First-principles data

Q: What does Boltzmann equation in r2SCAN+U give for MgNiO2 [P4/mmm, no. 123] (temperature: 300)?
A: The average phonon linewidth-to-frequency ratio at 300 K from the Boltzmann transport equation with r2SCAN+U is 1.00 % and the proportion of κ_lat due to intermode phonon tunnelling at 300 K (Boltzmann transport, r²SCAN+U) is 1.00 %.

Task: estimate the r²SCAN result for ZnPtF6 [R-3].
Answer: rigidity modulus 27 GPa and modulus of elasticity in tension 67 GPa

Q: What does HSE06+D3 give for TmLuO3 [R-3]?
A: The frequency of the highest optical mode at Γ calculated with the HSE06 hybrid functional, neglecting LO–TO splitting is 631 1/cm, the fraction of the total IR intensity in the strongest line (HSE06) is 44 %, the band strength A of the most intense infrared absorption with the HSE06 hybrid functional is 1724 km/mol per formula unit, the volume-normalized sum of all IR mode intensities calculated with HSE06 is 58.80 km/mol per Å³ and the ν (strongest IR line, HSE06) is 301 1/cm.

Task: estimate the r²SCAN result for MgSc3CrZr3N8 [R-3m].
Answer: ρ0λ 19.6 10⁻¹⁶ Ω m², best-axis resistivity scaling figure of merit ρ0 × λ 19.3 10⁻¹⁶ Ω m², resistivity scaling figure of merit ρ0 × λ (worst axis) 19.7 10⁻¹⁶ Ω m² and spin polarization of the current (negative for minority spin) 0.00 %

Task: estimate the r²SCAN result for GaAl4As5 [P3m1] (temperature: 300).
Answer: maximum directional lattice thermal conductivity at 300 K from the Boltzmann transport equation with r2SCAN 54.54 W/(m K), mean κ_lat at 300 K with no phonon–isotope scattering (r2SCAN phonon BTE) 46.47 W/(m K), relative weight of four-phonon processes in the scattering of heat-conducting phonons at 300 K (r2SCAN Boltzmann transport) 12.0 %, Λ at κ_cum/κL = 0.5 (r2SCAN phonon BTE, 300 K) 200.2 nm, κph,a (300 K, r2SCAN BTE) 54.54 W/(m K) and BTE-calculated b-direction phonon thermal conductivity κph at 300 K in r2SCAN 54.54 W/(m K)

Task: estimate the PBEsol, quasi-harmonic to first order result for cubic Laves phase LuCo2 [Fd-3m].
Answer: average linear thermal expansion coefficient at 300 K (PBEsol) 11.3 10⁻⁶/K, mean linear CTE (300–1000 K, PBEsol) 11.6 10⁻⁶/K, PBEsol Grüneisen parameter γ at 300 K 1.59 and thermal pressure coefficient αK_T at 300 K (PBEsol) 4.62 MPa/K

Q: What does r2SCAN+U give for BeCoAlO4 [P4122, no. 91]?
A: The rigidity modulus is 160 GPa and the modulus of elasticity in tension is 391 GPa.

Task: estimate the Boltzmann equation in PET-MAD, on a structure that the potential relaxed and DFT didn't result for Ag2Te5 [C2, no. 5] (temperature: 300).
Answer: average phonon linewidth-to-frequency ratio at 300 K from the Boltzmann transport equation with a machine-learned interatomic potential 16.68 %

Task: estimate the r2SCAN+rVV10 with the gap of HSE06, with independent particles result for MgGe3N4 [P212121, no. 19].
Answer: optical constant k of the film at 193 nm 1.11 and 193 nm refractive index (RI) of the film 2.59

Task: estimate the HSE result for WO2(SeO3) [P21/m, no. 11].
Answer: computed smallest direct band-gap energy Eg,dir 4.07 eV

Q: What does r²SCAN give for Mg2ZnP2 [P3m1, no. 156]?
A: The computed band-gap energy is 1.35 eV.

Task: estimate the r2SCAN+U result for Cu2FeAlO4 [P2/c, no. 13].
Answer: frequency of the highest optical mode at q = 0 neglecting LO–TO splitting 727 1/cm, strongest IR peak intensity normalized to the sum of all IR intensities 27 %, IR intensity of the strongest mode 1362 km/mol per formula unit, volume-normalized sum of all IR mode intensities 59.44 km/mol per Å³ and frequency ω of the phonon with the highest infrared intensity 645 1/cm

Q: What does Meep, on r2SCAN give for CaHf3C2N2 [R-3m, no. 166]?
A: The extinction ratio of the wire-grid polarizer at 193 nm is 35.8 dB and the wire grid polariser transmission at 193 nm is 25 %.

Q: What does r²SCAN give for Mg2CdAs2 [I41/acd, no. 142]?
A: The κph,a (300 K, r2SCAN BTE) is 1.30 W/(m K), the BTE-calculated b-direction phonon thermal conductivity κph at 300 K in r2SCAN is 1.30 W/(m K), the c-axis κ_lat at 300 K from first-principles Boltzmann transport (r²SCAN) is 1.26 W/(m K), the Λ at κ_cum/κL = 0.5 (r2SCAN phonon BTE, 300 K) is 103.0 nm, the mean κ_lat at 300 K with no phonon–isotope scattering (r2SCAN phonon BTE) is 1.29 W/(m K) and the relative weight of four-phonon processes in the scattering of heat-conducting phonons at 300 K (r2SCAN Boltzmann transport) is 8.2 %.

Task: estimate the r²SCAN result for the (101) surface of TlAgZn2As2S6 [I222] (remark: perhaps lowered by a distortion).
Answer: specific surface energy 0.39 J/m^2

Task: estimate the r²SCAN result for AcTaO4 [I41/a, no. 88].
Answer: ρ 8.54 g cm⁻³, E_compound − E_competing phases 29 meV/atom and cohesive energy Ec 7.28 eV/atom